First-principles data

## CuGa2AsS2 [I-4m2], -2% uniaxial strain along [100]
r²SCAN results
volume: 19.8 Å³/atom

## Hf₂AlGe₂ [C2/m]
r²SCAN+SOC results
density of states within about 0.4 eV of the Fermi level: 0.359 states/eV per atom

## CsK₂BiO₄ [I4̄2m], at 5 GPa
vdW-DF3-opt2 results
volume: 19.5 Å³/atom

## Cd2MnO3 [P63mc]
r²SCAN results
remark: not the ground state
volume: 15.2 Å³/atom

## Cu₂AgNi₃O₆ [C2/m]
r²SCAN results
remark: doubtful
net magnetic moment: 0.25 μB/atom

## Pb3CdSn2Se6 [Amm2]
r²SCAN results
remark: without LO-TO splitting
highest zone-center phonon frequency: 156 cm-1

## L10 MnAl, +1% uniaxial strain along [100], other dimensions held
HSE06 results
remark: doubtful
energy relative to the unstrained cell: 0.958 meV/atom
uniaxial stress, positive in tension: 1.961 GPa

## In₆PAs₃Sb₂ [P4̄m2]
PBEsol results
volume: 29.7 Å³/atom